In3Ga3SbAs5 [#8] by DFT-LDA -> volume 25.8 A^3/atom
ZrSnS3Te [#156], Al_Sn defect (next to 6 S), substituted fraction x = 1/6 by DFT-LDA -> density of states within about 0.4 eV of the Fermi energy 0.258 states/eV per atom